formula & system & method & remark & result \\
\hline
amorphous SiO$_2$ with 4.1 OH/nm² & band of the umbrella of CH3 bonded to Si (2 modes per cell) at the reacting site after the step O-H* + O-SiMe2(NMe2)* → (O)2SiMe2* + HNMe2 (earlier: SiMe2(NMe2)2 binds at O-H and loses NMe2 as HNMe2), 1.5 nm² supercell & rev-vdW-DF2 & such values missed their lab check in r2SCAN+rVV10; one small patch, and a learned potential made the glass; the product may have lower forms & harmonic wavenumber (intensity-weighted mean) 1249 cm-1 \\
clean silicon (100) surface with p(2×2) dimer buckling & band of the Si-Cl stretch of Cl bonded to Si (mixed with the motion of the slab's own bonds; one mode per cell) at the reacting site after the step HfCl4 → HfCl3* + Cl*, 1.2 nm² supercell & DFT (PBEsol) & the product may have lower forms & harmonic wavenumber 520 cm-1 \\
β-silicon nitride & B$_\text{Si}$–Si$_\text{N}$ pair, charge +2, C1 symmetry, local vibrational mode: the highest of 2, mainly a stretch of N-B & RPBE at r2SCAN's lattice & - & harmonic wavenumber 1255 cm-1 \\
surface-hydroxylated α-Al$_2$O$_3$(0001) with bridge-bonded OH at an areal density of 15.3 nm⁻² & band of the O-H stretch of hydrogen-bonded OH bonded to two Al (2 modes per cell) at the reacting site before the step O-H* + MoCl5 → O-MoCl4* + HCl, 1.4 nm² supercell & r2SCAN+rVV10 & such values missed their lab check in r2SCAN+rVV10 & harmonic wavenumber (intensity-weighted mean) 3581 cm-1; harmonic wavenumber with D in place of H 2607 cm-1 \\
4H-silicon carbide & Al$_\text{Si}$–C$_\text{i}$ pair, 4H polytype, charge -1, Cs symmetry, local vibrational mode: the highest of 2, mainly a stretch of C-C & RPBE at r2SCAN's lattice & - & harmonic wavenumber 1527 cm-1 \\
monoclinic hafnium oxide & C$_\text{O}$–Sr$_\text{Hf}$ pair, charge -2, at a 3-fold site of O, C1 symmetry, local vibrational mode: the only one, an asymmetric Hf-C-Hf stretch & RPBE at r2SCAN's lattice & its lab check passed, but had no case like this & harmonic wavenumber 867 cm-1 \\